A surface Rh atom (bonded to 9 Rh, and to Cl of the adsorbate; level with the adsorbate-free surface's top heavy atom; one of 8 alike) beside reacted PCl3 (split into P (on Rh) and 3 × Cl (on Rh)) on bare (111)-oriented rhodium surface (adsorbate coverage of 1.01 per nm²) was studied in RPBE ΔSCF on r²SCAN+rVV10 geometries (remark: its lab check passed, but had no case like this; other products may be lower), where its core-level Rh 3d5/2 binding energy (from the Fermi level, calibrated to one measured line) equals 306.88 eV and its core-level Rh 3d5/2 binding-energy shift (relative to the substrate's own line) equals -0.34 eV.